First-principles data

- wurtzite LiF (space group P63mc), -2% biaxial strain in the (11-20) plane: CHGNet 0.3.0 (machine-learned potential) strain energy per atom 1.101 meV/atom, average of the two in-plane principal stresses (tension taken as positive) -0.842 GPa
- YbMn2SbBi (space group No. 156): PBEsol (remark: 4f moments left out) net magnetization 0.00 μB/atom
- InGaAsSb (space group I-4m2): PET-OMat-S (machine-learned potential) ΔE relative to the Pmm2 configuration 3.939 meV/atom
- lanthanum bismuth indium oxide (La2BiInO6) (space group No. 187): PBE electron band mass 0.70 m_e
- LiBSe2 (space group No. 156): revPBE+D3(BJ) (remark: without LO-TO splitting) highest Γ-point phonon frequency 803 cm⁻¹
- Ti2SSe3 (space group No. 156): PBE+D3(BJ) lowest Γ-point phonon frequency excluding acoustic modes (imaginary reported as negative) 38.12 cm⁻¹
- copper gallium chloride (CuGaCl4) (space group No. 65), at p = 2 GPa: PBEsol (remark: doubtful: the gap is so narrow that the bands may be inverted) reciprocal of the direction-averaged inverse hole effective mass 1.924 m_e
- Fe3Rh3AsP2 (space group Pm): PBEsol near-Fermi-level density of states (DOS, window half-width ≈ 0.2 eV) 0.737 states/eV per atom, spin polarisation near the Fermi level -77.74 %, maximum local spin moment 2.353 μB
- thallium bismuth iodide (TlBiI4) (space group No. 65): revPBE+D3(BJ) computed band gap 0.84 eV
- GeSi3 (space group No. 160), at p = 1 GPa: PBE cell volume per atom 21.0 Å^3/atom
- 3C-SiC, uniaxially strained by -0.5% along [001]: LDA (remark: doubtful: the result may have an error that comes from the set-up or the analysis) electron band mass 0.30 m_e; vs measured: unstrained SiC (zincblende, F-43m): electron mass 0.31 m_e
- L12-ordered Pd3Ni: PET-OMat-S (machine-learned potential) lowest Γ-point phonon frequency excluding acoustic modes (imaginary reported as negative) 137.7 cm⁻¹
- Ge5Si9 (space group No. 160), (10-10)-plane biaxial strain: +3%, cell clamped out of plane: Tersoff (force field) strain energy per atom 24.05 meV/atom, average of the two in-plane principal stresses (tension taken as positive) 5.757 GPa
- hafnium titanium molybdenum nitride (Hf2TiMoN4) (space group No. 99), at p = 9 GPa: LAK near-Fermi-level density of states (DOS, window half-width ≈ 0.2 eV) 0.448 states/eV per atom
- Y2Ni8GaAl intermetallic (space group No. 65), biaxial ε∥ = +0.5%, (010) plane: PBE near-Fermi-level density of states (DOS, window half-width ≈ 0.4 eV) 0.668 states/eV per atom
- BaCaHf2O6 (space group P4/mmm), at 10 GPa: rSCAN cell volume per atom 13.2 Å^3/atom